DD-r²SCAN predicts that Sn on Hf's site in monoclinic HfO2 [P21/c] (net spin 0 μB at charge 0 and 1 μB at charge -1) (remark: one charge is never the lowest (negative U); from an extrapolated curve; such values missed their lab check) has a Franck–Condon shift d_FC in charge state -1, from the geometry of charge state 0 of 1.18 eV and a Huang–Rhys factor S for relaxation in charge state -1 from the geometry of charge state 0 of 25.

DD-r²SCAN gives the point defect Se_N in β-silicon nitride (on N bonded to 3 Si at 1.74 Å on average, magnetization 0 μB per cell at charge +1 and 1 μB per cell at charge 0, not the lowest-energy form at charge 0) (remark: one charge is never the lowest (negative U); from an extrapolated curve; such values missed their lab check) a Franck–Condon shift d_FC in charge state 0, from the geometry of charge state +1 of 1.48 eV and a Huang–Rhys factor S for relaxation in charge state 0 from the geometry of charge state +1 of 24.

hybrid DFT (HSE06) predicts that the point defect Ga_Si in alpha-quartz silica (μ_tot(q = 0) = 1 μB, μ_tot(q = -1) = 0 μB) (remark: such values missed their lab check) has a Franck–Condon shift d_FC in charge state 0, from the geometry of charge state -1 of 0.87 eV, a Huang–Rhys factor S for relaxation in charge state 0 from the geometry of charge state -1 of 20, an effective phonon frequency ħΩ for charge state 0 in the 0/-1 configuration coordinate diagram of 31 meV, a Franck–Condon shift d_FC in charge state -1, from the geometry of charge state 0 of 1.62 eV, a Huang–Rhys factor S for relaxation in charge state -1 from the geometry of charge state 0 of 33 and an effective phonon frequency ħΩ for charge state -1 in the 0/-1 configuration coordinate diagram of 42 meV.

hybrid DFT (HSE06) gives Ga-site Tc in zincblende GaP [#216] (spin magnetic moments of 1 and 0 μB in charge states +1 and 0, respectively) (remark: such values missed their lab check) a Franck–Condon shift d_FC in charge state +1, from the geometry of charge state 0 of 0.09 eV, a Huang–Rhys factor S for relaxation in charge state +1 from the geometry of charge state 0 of 3.4, an effective phonon frequency ħΩ for charge state +1 in the +1/0 configuration coordinate diagram of 24 meV, a Franck–Condon shift d_FC in charge state 0, from the geometry of charge state +1 of 0.10 eV, a Huang–Rhys factor S for relaxation in charge state 0 from the geometry of charge state +1 of 3.4 and an effective phonon frequency ħΩ for charge state 0 in the +1/0 configuration coordinate diagram of 25 meV.

DFT (r2SCAN) predicts that B on Ga's site next to a vacancy of Ga in wurtzite GaN [P63mc] (net spin 2 μB at charge -1 and 1 μB at charge -2) (remark: such values missed their lab check) has a Franck–Condon shift d_FC in charge state -1, from the geometry of charge state -2 of 0.34 eV, a Huang–Rhys factor S for relaxation in charge state -1 from the geometry of charge state -2 of 7.5, an effective phonon frequency ħΩ for charge state -1 in the -1/-2 configuration coordinate diagram of 33 meV, a Franck–Condon shift d_FC in charge state -2, from the geometry of charge state -1 of 0.39 eV, a Huang–Rhys factor S for relaxation in charge state -2 from the geometry of charge state -1 of 8.2 and an effective phonon frequency ħΩ for charge state -2 in the -1/-2 configuration coordinate diagram of 38 meV.

hybrid DFT (HSE06) predicts that a nearest-neighbor As_Si–V_C pair in 4H-silicon carbide (hk pair with h on the Si sublattice and k on the C sublattice, net magnetic moment 0 μB when the charge is +3 and 1 μB when it is +2) (remark: the pair isn't bound at some charges; such values missed their lab check) has a Franck–Condon shift d_FC in charge state +3, from the geometry of charge state +2 of 0.53 eV, a Huang–Rhys factor S for relaxation in charge state +3 from the geometry of charge state +2 of 14, an effective phonon frequency ħΩ for charge state +3 in the +3/+2 configuration coordinate diagram of 33 meV, a Franck–Condon shift d_FC in charge state +2, from the geometry of charge state +3 of 0.51 eV, a Huang–Rhys factor S for relaxation in charge state +2 from the geometry of charge state +3 of 14 and an effective phonon frequency ħΩ for charge state +2 in the +3/+2 configuration coordinate diagram of 32 meV.

DD-r²SCAN predicts that a nearest-neighbor Zn_Si–V_Si pair in silicon (total magnetic moment 1 μB for q = -1 and 2 μB for q = -2, metastable configuration at q = -2) (remark: it has rearranged away from the named sites; the spin is unsure; such values missed their lab check) has a Franck–Condon shift d_FC in charge state -1, from the geometry of charge state -2 of 0.05 eV and a Franck–Condon shift d_FC in charge state -2, from the geometry of charge state -1 of 0.15 eV.

hybrid DFT (HSE06) gives the point defect V_Zn in monoclinic IGZO [P2/m, #10] (ordered-cation model, N↑ − N↓ equivalent to 1 μB at q = +1 and 0 μB at q = 0) (remark: one charge is never the lowest (negative U); such values missed their lab check) a Franck–Condon shift d_FC in charge state +1, from the geometry of charge state 0 of 1.26 eV, a Huang–Rhys factor S for relaxation in charge state +1 from the geometry of charge state 0 of 36, an effective phonon frequency ħΩ for charge state +1 in the +1/0 configuration coordinate diagram of 31 meV, a Franck–Condon shift d_FC in charge state 0, from the geometry of charge state +1 of 1.57 eV, a Huang–Rhys factor S for relaxation in charge state 0 from the geometry of charge state +1 of 42 and an effective phonon frequency ħΩ for charge state 0 in the +1/0 configuration coordinate diagram of 34 meV.